{"compound": "Y5BiP4", "space_group": "I4/m", "method": "r2SCAN+rVV10", "mass density [g/cm3]": 5.29, "energy relative to the most stable decomposition products [meV per atom]": 67, "E_coh [eV per atom]": 5.52, "electronic density of states at the Fermi level N(EF) [per eV per atom]": 0.09}
{"compound": "Zn2NiSeO6", "space_group": "R3", "system": "temperature: 300, grain: 20", "method": "HSE06", "four-phonon scattering fraction for heat-carrying phonons at 300 K (BTE, HSE06) [%]": 12.3, "phonon mean free path at 50% cumulative lattice thermal conductivity at 300 K (BTE, HSE06) [nm]": 31.3}
{"compound": "Na6MgO4", "space_group": "P63mc", "method": "HSE06", "calculated band gap [eV]": 3.80}
{"compound": "ZnGaSnSb3", "space_group": "I-42d", "method": "r2SCAN", "average volume per atom [Å3/atom]": 30.7}